DFT results

## Al (aluminum) (I4₁/amd, no. 141)
DFT-PBEsol results
remark: doubtful: the cell is unstable against strain in DFT
elastic constant C11: -1685 GPa
elastic constant C12: 1856 GPa
elastic constant C13: 28.32 GPa
elastic constant C33: 142.8 GPa
elastic constant C44: -34.51 GPa

## Al₃AgCo (P3m1, no. 156)
EAM (force field) results
elastic constant C11: 63.39 GPa
elastic constant C12: 90.91 GPa
elastic constant C13: 62.53 GPa
elastic constant C33: 147.0 GPa
elastic constant C44: 10.08 GPa

## HgZnAs (F-43m)
PET-OMat-S (machine-learned potential) results
remark: doubtful: the cell is unstable against strain in DFT
elastic constant C11: 29.28 GPa
elastic constant C12: 54.43 GPa
elastic constant C44: -40.29 GPa

## IrCu (P4/mmm, no. 123)
optB86b-vdW results
remark: doubtful
elastic constant C11: 374.4 GPa

## Ag2S (Pn-3m)
PET-MAD-S 1.6 (machine-learned potential) results
elastic constant C11: 44.08 GPa
elastic constant C12: 48.02 GPa
elastic constant C44: -2.64 GPa

## Al₂TaW (P4/mmm, no. 123)
DFT-PBEsol results
remark: doubtful: the cell is unstable against strain in DFT
elastic constant C11: 378.3 GPa
elastic constant C12: 62.63 GPa
elastic constant C13: 130.7 GPa
elastic constant C33: 257.5 GPa
elastic constant C44: 108.0 GPa

## GaBiN₂ (P4̄m2, no. 115)
DFT-PBEsol results
remark: doubtful: the cell is unstable against strain in DFT
elastic constant C11: 177.3 GPa
elastic constant C12: 73.49 GPa
elastic constant C13: 108.4 GPa
elastic constant C33: 179.2 GPa
elastic constant C44: -102.3 GPa

## PbZnSe2 (P-4m2)
DFT-PBEsol results
remark: doubtful: the cell is unstable against strain in DFT
elastic constant C11: 58.49 GPa
elastic constant C12: 27.65 GPa
elastic constant C13: 43.38 GPa
elastic constant C33: 75.08 GPa
elastic constant C44: -27.55 GPa